Calculated properties

Calculations on Cd3SeS2 (#164) with r2SCAN+rVV10 yield a bulk modulus of 82 GPa.

With DFT (r2SCAN), we obtain for Mn8Al9Ge7 (#99) a largest atomic moment of 2.46 μB, a magnetisation of 0.59 T, a size of the spin polarisation at Fermi level of 42 % and a lead of parallel spins over the best other order of 10 meV per magnetic atom.

Calculations on the (111) SrTe surface (#217) with r2SCAN+rVV10 (remark: perhaps lowered by a distortion) yield a surface energy of 0.51 J/m2.

With DFT (r2SCAN), we obtain for AgAlSiS4 (#82) an energy of formation of -0.84 eV/atom.

With r2SCAN+rVV10, we obtain for CrPoI (F-43m) an energy of formation of -0.42 eV/atom.

Calculations on the (010) surface of Ca5Nb3O12 (P21/c) with DFT (r2SCAN) yield an ionization energy of 1.76 eV.

With r2SCAN+U+rVV10, we obtain for Cs2MoOCl5 (Cmcm) a volume of 27.9 Å³/atom.

With hybrid DFT (HSE06), we obtain for ordered Cd0.25Zn0.75SiAs2 (#1) a net moment of 0.00 μB/atom.

With r2SCAN+rVV10, we obtain for Sn2(PO4)Cl (P21) an energy of formation of -1.89 eV/atom.

Calculations on YAu4P2F (#6) with r2SCAN+rVV10 yield a density of 11.07 g/cm³, an energy above competing phases of 126 meV/atom and a cohesive energy of 4.43 eV/atom.

Calculations on Sr2PtH2I2 (#164) with r2SCAN+rVV10 yield a shear modulus of 10 GPa and a Young's modulus of 25 GPa.

Calculations on α-quartz SiO2 with DFT-PBEsol yield a density of 2.59 g/cm³. Experimentally, SiO2 (P3221) has a density of 2.65 g/cm³ (α-quartz (low quartz)).